chalcopyrite AgInS2 (I-42d), +1.5% shear strain between [100] and [001]
functional: DFT-r2SCAN
lowest optical phonon at the zone centre (negative if imaginary): 31.80 cm⁻¹

trigonal LuScCu$_2$O$_4$ (P$\bar{3}$m1)
functional: DFT-PBEsol
energy of formation: -2.38 eV/atom

tetragonal NbW (P4/nmm)
functional: DFT-PBEsol
elastic constant C13: 166.9 GPa
elastic constant C33: 386.8 GPa
elastic constant C44: 85.35 GPa
Poisson's ratio (Hill average): 0.325
longitudinal speed of sound in a polycrystal: 5.210 km/s
transverse speed of sound in a polycrystal: 2.653 km/s

tetragonal La$_4$CuZn (P4/mmm)
functional: DFT-PBEsol
elastic constant C44: 23.40 GPa
Poisson's ratio (Hill average): 0.207
longitudinal speed of sound in a polycrystal: 2.829 km/s
transverse speed of sound in a polycrystal: 1.720 km/s
elastic Debye temperature: 189.4 K

NbAl2 (Pmmn)
functional: DFT-PBEsol
density of states within about 0.2 eV of the Fermi level: 0.589 states/eV per atom
Drude plasma energy (mean over directions): 5.537 eV
resistivity times mean free path, ρλ (mean over directions): 9.809 10⁻¹⁶ Ω m²

orthorhombic CaCdZn$_2$Se$_4$ (Pmm2)
functional: DFT-PBEsol
mean electron mass: 0.13 m_e

orthorhombic germanium disulphide (Fdd2), under uniaxial strain of +0.8% in the [010] direction
functional: DFT-HSE06
calculated band gap: 3.57 eV
observed: unstrained GeS2 (amorphous): optical gap = 3.2 eV (298 K, approximate)

trigonal ZrPt$_2$Se$_6$ (P$\bar{3}$m1)
functional: r2SCAN+D3(BJ)
density of states within about 0.2 eV of the Fermi level: 0.095 states/eV per atom

orthorhombic La$_4$BiSbO$_4$ (Cmmm)
functional: vdW-DF-C09
density of states within about 0.4 eV of the Fermi level: 0.176 states/eV per atom
highest zone-centre vibration of the computed cell: 531.6 cm⁻¹

orthorhombic MgCdZn$_3$Se$_5$ (Imm2)
functional: DFT-HSE06
calculated smallest direct gap: 2.274 eV

orthorhombic InB$_3$Sb$_2$As$_2$ (Amm2)
functional: MACE-MPA-0 (machine-learned potential)
volume: 19.5 Å³/atom

cubic Ba$_3$GeO$_5$ (P$\bar{4}$3m)
functional: DFT-HSE06
mean electron mass: 0.40 m_e

monoclinic NbAgAu$_3$ (Cm)
functional: optB88-vdW
remark: doubtful: it includes the strain energy of another functional's geometry
energy of mixing from NbAu4 and NbAg4 in the I4/m structure: -38.89 meV/atom

tetragonal Sc$_3$Ni$_2$Zn (P4/mmm), ε$_{biax}$ = -1.2% in the (100) plane
functional: DFT-r2SCAN
density of states within about 0.2 eV of the Fermi level: 0.586 states/eV per atom
energy relative to the unstrained cell: 2.614 meV/atom
mean in-plane stress, positive in tension: -2.051 GPa

monoclinic ScBi$_2$AsSe$_4$Te$_2$ (Cm)
functional: r2SCAN+D3(BJ)
highest zone-centre vibration of the computed cell: 246.7 cm⁻¹
energy of mixing from ScAs3Se4Te2 and ScBi3Se4Te2 in the Cm structure: 30.84 meV/atom

Ga5Al2P4As3 (R3m)
functional: DFT-PBEsol
elastic constant C13: 38.48 GPa
elastic constant C33: 159.1 GPa
elastic constant C44: 41.03 GPa
Poisson's ratio (Hill average): 0.252
Vickers hardness (empirical estimate): 7.057 GPa
longitudinal speed of sound in a polycrystal: 5.795 km/s

In2C3 (C2/m)
functional: DFT-r2SCAN
energy of formation: 0.72 eV/atom

monoclinic PtNiS$_4$ (P2/m)
functional: r2SCAN+D3(BJ)
density of states within about 0.2 eV of the Fermi level: 0.254 states/eV per atom

SrAgPd2Ga (I-4m2)
functional: DFT-PBEsol
density of states within about 0.2 eV of the Fermi level: 0.421 states/eV per atom
shear modulus (Hill average): 15.47 GPa
Young's modulus (Hill average): 43.63 GPa
elastic constant C11: 92.82 GPa
elastic constant C12: 63.17 GPa
elastic constant C13: 82.77 GPa

trigonal HfPtSSe$_3$ (P3m1), at a pressure of 6 GPa
functional: r2SCAN+D3(BJ)
lowest optical phonon at the zone centre (negative if imaginary): 41.43 cm⁻¹

hexagonal ZrAuGa (P6$_3$mc)
functional: DFT-HSE06
remark: doubtful: it includes the strain energy of another functional's geometry
energy relative to the F-43m structure: -61.03 meV/atom

cubic Mg$_3$ZnTe$_4$ (P$\bar{4}$3m), ε$_{biax}$ = +3% in the (111) plane
functional: HISS
calculated band gap: 2.77 eV

orthorhombic TaIrRhZn (Imm2)
functional: vdW-DF2
volume: 16.2 Å³/atom

monoclinic Sr$_2$Pb$_2$Ge$_2$Sb$_3$As (Cm)
functional: DFT-r2SCAN
mean electron mass: 0.15 m_e